Crystal  Symmetry  Case  Functional  Remark  Result
HfSnO4  I-4m2, No. 119  -  r2SCAN  signs depend on the cell's orientation  second-harmonic coefficient (d31) -0.12 pm/V
SrAlSi5O2N7  P1  -  r2SCAN  signs depend on the cell's orientation  second-harmonic coefficient (d13) -0.45 pm/V; second-harmonic coefficient (d14) -0.01 pm/V; second-harmonic coefficient (d11) 0.00 pm/V
Ba8PdGa2  C2/m, No. 12  -  r²SCAN+rVV10  -  field gradient Vzz (Pd) -3.16 ×10²¹ V/m²; field gradient's asymmetry (Pd) 0.28; quadrupole coupling size (Pd) 50.4 MHz; highest NQR line (Pd) 14.9 MHz; field gradient Vzz (Ga) 2.58 ×10²¹ V/m²; field gradient's asymmetry (Ga) 0.45
Hg2ZnS3  Cmc21  -  r2SCAN  -  rms displacement along one axis at 0 K (Hg) 0.046 Å; rms displacement along one axis at 0 K (Zn) 0.049 Å; rms displacement along one axis at 0 K (S) 0.052 Å
BiFeO3  R-3  -  r²SCAN+U  -  mean field temperature 32 K
Rh6AuZn5  Immm, No. 71  197Au Mössbauer resonance  r2SCAN  -  quadrupole splitting (Au) -0.53 mm/s; field gradient Vzz (Au) -5.00 ×10²¹ V/m²; field gradient's asymmetry (Au) 0.17
HfTi2  P6/mmm, No. 191  -  r²SCAN with spin–orbit coupling  -  orbital moments (spins along c, Ti) -0.035 μB; orbital moments (spins along a, Ti) -0.026 μB
PtCu2Zn8  Imm2, No. 44  -  r2SCAN  -  field gradient Vzz (Pt) -8.28 ×10²¹ V/m²; field gradient's asymmetry (Pt) 0.41
Ba3Ir  P63/mcm, No. 193  193Ir Mössbauer resonance  r²SCAN+rVV10  -  isomer shift against Ir metal (Ir) 3.05 mm/s; quadrupole splitting (Ir) -0.34 mm/s; field gradient Vzz (Ir) -2.18 ×10²¹ V/m²; field gradient's asymmetry (Ir) 0.00
amorphous Sc0.9Zr0.1O1.55 on GaN  -  -  r2SCAN  a learned potential made the glass  insulator density 3.889 g/cm³; insulator's optical permittivity 4.226
Ca16PdAl12  Cm, No. 8  -  r2SCAN  -  field gradient Vzz (Pd) 11.5 ×10²¹ V/m²; field gradient's asymmetry (Pd) 0.74; quadrupole coupling size (Pd) 183 MHz; highest NQR line (Pd) 50.5 MHz
KNa2YSi6O15  Imma  at 600 K  r2SCAN  -  median free path (heat carriers) 3.5 nm; median lifetime (heat carriers) 1.3 ps